a free-standing (101) film of 6 cation layers cut from tetragonal (P42/nmc) Hf0.5Zr0.5O2, indexed on a 3.6 × 3.6 × 5.2 Å cell, Hf and Zr in alternate planes, bare, doped with 1 Sr for Hf and 1 O vacancy per 45 Å² cell, dopants in the second cation layer; r²SCAN on r²SCAN+rVV10 geometries (remark: not checked against measurements; the doped film is only metastable); solution energy relative to rock-salt SrO and monoclinic HfO₂ -0.903 eV per Sr; change in E_vac(dopant side) − E_vac(far side) due to doping -0.94 eV
slab model of the tetragonal ZrO₂ (101) surface (P42/nmc, free-standing, 6 cation layers), indices referred to a 3.6 × 3.6 × 5.2 Å cell, clean surfaces, 1 Sr substituting for Zr and 1 O vacancy per 45 Å² surface cell, dopants in the second cation layer from the surface; r²SCAN on r²SCAN+rVV10 geometries (remark: not checked against measurements); solution energy relative to rock-salt SrO and monoclinic ZrO₂ -0.631 eV per Sr; change in E_vac(dopant side) − E_vac(far side) due to doping -0.85 eV